Calculated properties

## W alloyed with La (T = 850 K)
r2SCAN meta-GGA results
Gibbs energy of GB segregation: -2.809 eV
lowest site segregation energy ΔE_seg: -3.476 eV
solute misfit volume: 7.480 Å^3

## Al alloyed with Au (T = 750 K)
r2SCAN meta-GGA results
Gibbs energy of GB segregation: -0.472 eV
lowest site segregation energy ΔE_seg: -0.527 eV
solute misfit volume: 0.616 Å^3

## Sr in Cu at 700 K
r2SCAN meta-GGA results
Gibbs energy of GB segregation: -1.952 eV
lowest site segregation energy ΔE_seg: -2.325 eV
solute misfit volume: 20.600 Å^3

## Ag alloyed with B (T = 900 K)
r2SCAN meta-GGA results
Gibbs energy of GB segregation: -0.231 eV
lowest site segregation energy ΔE_seg: -0.742 eV
solute misfit volume: 10.963 Å^3

## Cu alloyed with Ru (T = 600 K)
r2SCAN meta-GGA results
Gibbs energy of GB segregation: -0.176 eV
lowest site segregation energy ΔE_seg: -0.251 eV
solute misfit volume: 3.059 Å^3

## Pd alloyed with Cl (T = 550 K)
r2SCAN meta-GGA results
Gibbs energy of GB segregation: -0.849 eV
lowest site segregation energy ΔE_seg: -1.188 eV
solute misfit volume: 4.387 Å^3

## Rh alloyed with Ta (T = 550 K)
r2SCAN meta-GGA results
Gibbs energy of GB segregation: -0.189 eV
lowest site segregation energy ΔE_seg: -0.204 eV
solute misfit volume: 3.491 Å^3

## Se in Ru at 550 K
r2SCAN meta-GGA results
Gibbs energy of GB segregation: -1.367 eV
lowest site segregation energy ΔE_seg: -1.563 eV
solute misfit volume: 2.529 Å^3

## Ge in Au at 650 K
r2SCAN meta-GGA results
Gibbs energy of GB segregation: -0.342 eV
lowest site segregation energy ΔE_seg: -0.466 eV
solute misfit volume: 0.752 Å^3

## W alloyed with S (T = 750 K)
r2SCAN meta-GGA results
Gibbs energy of GB segregation: -2.910 eV
lowest site segregation energy ΔE_seg: -3.728 eV
solute misfit volume: -1.079 Å^3

## Ru in Ni at 750 K
r2SCAN meta-GGA results
Gibbs energy of GB segregation: -0.234 eV
lowest site segregation energy ΔE_seg: -0.385 eV
solute misfit volume: 4.189 Å^3

## Cu alloyed with K (T = 500 K)
r2SCAN meta-GGA results
Gibbs energy of GB segregation: -1.820 eV
lowest site segregation energy ΔE_seg: -1.989 eV
solute misfit volume: 16.699 Å^3